{"compound": "Si", "space_group": "Fd-3m", "system": "uniaxial tension along [100] superimposed on a constant hydrostatic pressure of 8 GPa, other stress components relaxed, stress and strain relative to the hydrostatic state", "method": "r²SCAN", "distance between the Si-Si neighbours that the load stretches most (at 0% tensile strain) [Å]": 2.301, "distance between the Si-Si neighbours that the load stretches most (at 1% tensile strain) [Å]": 2.304, "distance between the Si-Si neighbours that the load stretches most (at 2.5% tensile strain) [Å]": 2.308, "distance between the Si-Si neighbours that the load stretches most (at 5% tensile strain) [Å]": 2.317, "distance between the Si-Si neighbours that the load stretches most (at 7.5% tensile strain) [Å]": 2.328, "distance between the Si-Si neighbours that the load stretches most (at 10% tensile strain) [Å]": 2.340}
{"compound": "MoSi2", "space_group": "I4/mmm", "system": "C11b, (001) biaxial tension, in-plane ε_1 = ε_2, out-of-plane σ_3 = 0", "method": "r²SCAN", "distance between the Si-Si neighbours that the load stretches most (at 10% biaxial strain) [Å]": 2.819, "distance between the Si-Si neighbours that the load stretches most (at 12% biaxial strain) [Å]": 2.859, "distance between the Si-Si neighbours that the load stretches most (at 14% biaxial strain) [Å]": 2.899, "distance between the Si-Si neighbours that the load stretches most (at 16% biaxial strain) [Å]": 2.939, "distance between the Si-Si neighbours that the load stretches most (at 18% biaxial strain) [Å]": 2.978}
{"compound": "CoSi2", "space_group": "Fm-3m", "system": "cubic fluorite phase, isotropic in-plane tensile strain in (100), stress-free along the normal", "method": "r²SCAN", "remark": "past the first instability in r2SCAN", "distance between the Si-Si neighbours that the load stretches most (at 26% biaxial strain) [Å]": 3.347, "distance between the Si-Si neighbours that the load stretches most (at 28% biaxial strain) [Å]": 3.400, "distance between the Si-Si neighbours that the load stretches most (at 30% biaxial strain) [Å]": 3.453}